First-principles data

gaseous VO(OiPr)3 (name: triisopropoxooxovanadium) was studied in ωB97M-V//ωB97X-D3(BJ), where its change in the cation's energy on relaxing from the neutral's geometry equals -0.49 eV and its change in the anion's energy on relaxing from the neutral's geometry equals -1.04 eV.
gaseous MoCl5(SMe2) (name: pentachloro(dimethyl sulfide)molybdenum) was studied in ωB97M-V//ωB97X-D3(BJ) (remark: a ground state's spin is unsure), where its change in the cation's energy on relaxing from the neutral's geometry equals -0.19 eV.
Within ωB97M-V//ωB97X-D3(BJ), gaseous GaMeI (name: iodo(methyl)gallium) is found to have a change in the cation's energy on relaxing from the neutral's geometry of -1.08 eV and a change in the anion's energy on relaxing from the neutral's geometry of -0.60 eV.
Within ωB97M-V//ωB97X-D3(BJ), gaseous ReO3 (name: rhenium trioxide) is found to have a change in the cation's energy on relaxing from the neutral's geometry of -0.56 eV and a change in the anion's energy on relaxing from the neutral's geometry of -0.27 eV.
Within ωB97M-V//ωB97X-D3(BJ), gaseous InMe(NCO) (name: (isocyanato)(methyl)indium) is found to have a change in the cation's energy on relaxing from the neutral's geometry of -1.10 eV and a change in the anion's energy on relaxing from the neutral's geometry of -0.42 eV.
Within ωB97M-V//ωB97X-D3(BJ), gaseous V(OMe) (name: methoxovanadium) is found to have a change in the cation's energy on relaxing from the neutral's geometry of -0.23 eV and a change in the anion's energy on relaxing from the neutral's geometry of -0.03 eV.
Within ωB97M-V//ωB97X-D3(BJ), gaseous AlCl3(AsH3) (name: (arsine)trichloroaluminium) (remark: DFT may falsely share the charge between the ion's pieces) is found to have a change in the cation's energy on relaxing from the neutral's geometry (the cation is in loosely held pieces) of -1.21 eV.
Within ωB97M-V//ωB97X-D3(BJ), gaseous GaCl2(OCH2CF3) (name: dichloro(2,2,2-trifluoroethoxo)gallium) is found to have a change in the cation's energy on relaxing from the neutral's geometry of -0.84 eV.
Within ωB97M-V//ωB97X-D3(BJ), gaseous GeCl2(NH2) (name: amidodichlorogermanium) is found to have a change in the cation's energy on relaxing from the neutral's geometry of -1.17 eV and a change in the anion's energy on relaxing from the neutral's geometry of -1.03 eV.
Within ωB97M-V//ωB97X-D3(BJ), gaseous HfCl4(py) (name: tetrachloro(pyridine)hafnium) is found to have a change in the cation's energy on relaxing from the neutral's geometry of -0.95 eV and a change in the anion's energy on relaxing from the neutral's geometry of -0.55 eV.
gaseous MoCl(NH2) (name: amidochloromolybdenum) was studied in ωB97M-V//ωB97X-D3(BJ), where its change in the cation's energy on relaxing from the neutral's geometry equals -0.36 eV.
Within ωB97M-V//ωB97X-D3(BJ), gaseous TeO(OH) (name: hydroxooxotellurium) is found to have a change in the cation's energy on relaxing from the neutral's geometry of -0.14 eV and a change in the anion's energy on relaxing from the neutral's geometry of -0.24 eV.
gaseous V(O)H2 (name: dihydridooxovanadium) was studied in ωB97M-V//ωB97X-D3(BJ), where its change in the cation's energy on relaxing from the neutral's geometry (the cation is rearranged) equals -2.23 eV and its change in the anion's energy on relaxing from the neutral's geometry equals -0.81 eV.
gaseous SiS2 (name: silicon disulfide) was studied in ωB97M-V//ωB97X-D3(BJ), where its change in the cation's energy on relaxing from the neutral's geometry equals -0.03 eV and its change in the anion's energy on relaxing from the neutral's geometry equals -1.11 eV.
gaseous Mo(acac)2 (name: bis(acetylacetonato)molybdenum) was studied in ωB97M-V//ωB97X-D3(BJ), where its change in the cation's energy on relaxing from the neutral's geometry equals -0.54 eV.
Within ωB97M-V//ωB97X-D3(BJ), gaseous Ir(C4H6) (name: (butadiene)iridium) is found to have a change in the cation's energy on relaxing from the neutral's geometry of -0.25 eV and a change in the anion's energy on relaxing from the neutral's geometry of -0.55 eV.
Within ωB97M-V//ωB97X-D3(BJ), gaseous Ge(OH)3 (name: trihydroxogermanium) is found to have a change in the cation's energy on relaxing from the neutral's geometry of -1.31 eV and a change in the anion's energy on relaxing from the neutral's geometry of -1.00 eV.
Within ωB97M-V//ωB97X-D3(BJ), gaseous AlH2(CF3) (name: dihydrido(trifluoromethyl)aluminium) is found to have a change in the cation's energy on relaxing from the neutral's geometry (the cation is rearranged) of -1.65 eV and a change in the anion's energy on relaxing from the neutral's geometry of -0.37 eV.
Within ωB97M-V//ωB97X-D3(BJ), gaseous BMe2F (name: fluorodimethylborane) is found to have a change in the cation's energy on relaxing from the neutral's geometry of -0.73 eV.
gaseous Si(NMe2)2(OEt) (name: bis(dimethylamido)(ethoxo)silicon) was studied in ωB97M-V//ωB97X-D3(BJ), where its change in the cation's energy on relaxing from the neutral's geometry equals -1.63 eV and its change in the anion's energy on relaxing from the neutral's geometry equals -0.80 eV.
gaseous SiH3(NEtMe) (name: (ethylmethylamino)silane) was studied in ωB97M-V//ωB97X-D3(BJ), where its change in the cation's energy on relaxing from the neutral's geometry equals -0.42 eV.
Within ωB97M-V//ωB97X-D3(BJ), gaseous AlF3(NCMe) (name: (acetonitrile)trifluoroaluminium) is found to have a change in the cation's energy on relaxing from the neutral's geometry of -0.91 eV.
gaseous GeMe3(iPr) (name: isopropyltrimethylgermane) was studied in ωB97M-V//ωB97X-D3(BJ), where its change in the cation's energy on relaxing from the neutral's geometry equals -1.01 eV.
gaseous GeH3Me (name: methylgermane) was studied in ωB97M-V//ωB97X-D3(BJ), where its change in the cation's energy on relaxing from the neutral's geometry (the cation is in loosely held pieces) equals -1.57 eV.